Formula	Space group	Method	Result
RbKPuF6	#163	r²SCAN	volume 21.8 Å³ per atom
MgScTiS4	Imma	r²SCAN	nearest neighbours (Mg–S) 2.42 Å; nearest neighbours (Ti–S) 2.50 Å; nearest neighbours (Sc–S) 2.57 Å
TiNi5Pt6	#12	r²SCAN	formation energy -0.35 eV per atom
CrVO2Br2	Pmm2	r²SCAN+U+rVV10 shifted to the HSE06 gap	theoretical onset above band gap 0.53 eV; onset of direct absorption at 10 per μm 3.48 eV; direct absorption at 589 nm 0.00 per μm; efficiency of an ideal solar cell 0.5 μm thick by direct absorption 7.0 %
Cs2GaAcI6	C2/m	r²SCAN+rVV10	energy above hull 95 meV/atom; cohesive energy 3.19 eV/atom; density 4.47 g/cm³; formation energy with spin-orbit coupling -1.464 eV/atom
Y2ZnIn	#123	r²SCAN	shear modulus 38.1 GPa; Young's modulus 95.6 GPa; Poisson ratio 0.25; density 6.07 g/cm³; hydrostatic bulk modulus 64.5 GPa; universal anisotropy index 1.2
La2PtO2	I4/mmm	r²SCAN shifted to the HSE06 gap	theoretical onset above band gap 0.04 eV; onset of direct absorption at 10 per μm 1.57 eV; direct absorption at 589 nm 36 per μm; efficiency of an ideal solar cell 0.5 μm thick by direct absorption 31.5 %
PbInNpBr6	#163	r²SCAN+rVV10 shifted to the HSE06 gap	refractive index at 589 nm (across c) 2.01; refractive index at 589 nm (along c) 2.00
Sc2AlGe2	#12	r²SCAN	plasma frequency 2.92 eV; rms Fermi velocity 4.34 ×10⁵ m/s; resistivity times mean free path 26.3 ×10⁻¹⁶ Ω m²; lowest plasma frequency 2.50 eV; highest plasma frequency 3.49 eV; resistivity times mean free path along best axis 18.3 ×10⁻¹⁶ Ω m²
Ti2TaSn	Cmcm	r²SCAN	permittivity at 633 nm (ε1) 2.6; permittivity at 633 nm (ε2) 20
CaCo2GeN	#63	r²SCAN	log moment slope with log volume 2.90; hydrostatic bulk modulus 124 GPa
Sr2Au2Bi3	#12	r²SCAN+rVV10	states at the Fermi level 0.27 per eV per atom
Sc2HfIr3	#65	r²SCAN	permittivity at 633 nm (ε1) -3.8; permittivity at 633 nm (ε2) 15
Y2Pd5Au	#139	r²SCAN	mean Bader charge (Y) 1.75 e; mean Bader charge (Pd) -0.56 e; mean Bader charge (Au) -0.72 e
Rb2HgNpBr6	R-3	r²SCAN+rVV10	nearest neighbours (Np–Br) 2.76 Å; nearest neighbours (Hg–Br) 3.39 Å; nearest neighbours (Rb–Br) 3.51 Å
silver tetrachloroaurate	#15	HSE	theoretical band gap 1.78 eV